Calculated properties

compound	case	method	breaking In–C bond length [Å]	In–C Mayer BO (bond being broken)	breaking Ge–H bond length [Å]	Ge–H Mayer BO (bond being broken)	distance between the In and H atoms of the bond being made [Å]	In–H Mayer bond order (forming bond)
the transition state of the gas-phase ligand exchange In(CH3)3 + GeH4 → InH(CH3)2 + GeH3CH3	singlet path	ωB97X-D3(BJ)	2.37	0.49	1.82	0.41	1.84	0.47